Within PBEsol, ordered MgS0.5Se0.5 [I-42d, tetragonal] is found to have a compression modulus of 53 GPa.
Within MACE-MPA-0 (machine-learned potential), Sr6InGa2Si3 [C2, monoclinic] is found to have a polycrystalline shear wave velocity of 2.396 km/s and an elastic Debye temperature θD of 253.4 K.
Within PBEsol+DMFT, VIr3 [Pm-3m] (at 9 GPa) is found to have a largest local d moment surviving at long times in the paramagnet of 0.112 Bohr magnetons, a highest instantaneous on-site magnetic moment of the d electrons of 1.809 Bohr magnetons and a quasiparticle mass enhancement of 1.090.
Cu2ZnSiS2Se2 [C2, monoclinic] was studied in MACE-MPA-0 (machine-learned potential), where its Hill shear modulus equals 26.59 GPa, its E_VRH equals 70.61 GPa, its Poisson's ratio (Hill) equals 0.328, its vL (polycrystal) equals 4.767 km/s, its polycrystalline shear wave velocity equals 2.413 km/s and its elastic Debye temperature θD equals 296.1 K.
Within r2SCAN, Ca2MgSe3 [P-3m1, trigonal] is found to have a calculated lowest direct bandgap of 3.469 eV.
Sn2HfGeN4 [Cm, monoclinic] was studied in CAM-B3LYP, where its calculated energy gap equals 4.6 eV.
Within rVV10, CrGa2Te4 [P-3m1, trigonal] is found to have a lowest optical-branch frequency at the BZ center (negative for an imaginary mode) of 24.20 cm⁻¹.
Within optPBE-vdW, HfNbN2 [P63/mmc, hexagonal] (remark: doubtful) is found to have a DOS near EF (about ±0.2 eV) of 0.513 states/eV per atom.
Within r2SCAN+SOC, Ti2Co [I4/mmm, tetragonal] (P = 8 GPa) is found to have a magnetic moment per atom of 0.2 μ_B/atom.
Sn2In2STe4 [P-3m1, trigonal] was studied in rVV10, where its lowest optical-branch frequency at the BZ center (negative for an imaginary mode) equals -49.85 cm⁻¹.
Sr2ScNbO6 [R-3, rhombohedral] was studied in r2SCAN+D3(BJ)-ATM (remark: without LO-TO splitting), where its highest Γ-point phonon frequency equals 828 cm⁻¹.
RbGaTe2 [I4/mcm, tetragonal] was studied in rSCAN, where its calculated energy gap equals 1.2 eV.